Calculations on neutral Li at an interstitial site (Li_i) in sodium chromate(VI) in #63 (28-atom cell) with r²SCAN+rVV10 yield a net spin magnetisation per cell of 1 μ_B and a highest spin moment of any atom of 0.623 μ_B.

With r2SCAN meta-GGA, we obtain for substitutional In on the Pb site (In_Pb) (site 1 of 2) in ordered PbW0.5Mo0.5O4 in #5 (1 in 4) a net spin magnetisation per cell of 1 μ_B and a highest spin moment of any atom of 0.444 μ_B.

Calculations on substitutional F on the O site (F_O) in rutile-type zirconium(IV) oxide (under +1% of biaxial strain in the (001) plane, 25% F) with DFT-LDA (remark: doubtful: the moment doesn't fit the electron count, so bands are partly filled on this k-mesh) yield a net spin magnetisation per cell of 0.826 μ_B and a highest spin moment of any atom of 0.590 μ_B.

With PBE0, we obtain for substitutional Se on the Br site (Se_Br) (site 1 of 2) in Li3Cl2Br in #156 (12.5% Se) (remark: doubtful) a net spin magnetisation per cell of 1 μ_B.

With DFT (PBEsol), we obtain for a neutral Al vacancy (V_Al) (site 1 of 2) in GaIn7Al4N12 in #156 (24-atom cell) a net spin magnetisation per cell of 2.991 μ_B and a highest spin moment of any atom of 0.511 μ_B.

With DFT (PBEsol), we obtain for a neutral F vacancy in AlF3 in Pm-3m (32-atom cell) a net spin magnetisation per cell of 1 μ_B and a highest spin moment of any atom of 0.076 μ_B.

With DFT (PBEsol), we obtain for a neutral Hg-on-Sb antisite defect (Hg_Sb) in HgKSb in #194 (24-atom cell) (remark: doubtful) a net spin magnetisation per cell of 0.334 μ_B and a highest spin moment of any atom of 0.022 μ_B.

Calculations on a neutral F vacancy (V_F) in sodium tetrafluoroaurate(III) in #140 (24-atom cell) with r2SCAN meta-GGA yield a net spin magnetisation per cell of 0.999 μ_B and a highest spin moment of any atom of 0.548 μ_B.